First-principles data

Crystal; Space group; Theory; Result
sodium aluminum oxide NaAlO2; Pbca, no. 61; DFT-r2SCAN; "shear modulus 48 GPa; Young's modulus 120 GPa"
sodium aluminum tantalum nitride NaAl2TaN4; R-3m, no. 166; DFT-HSE06; calculated least direct gap 2.30 eV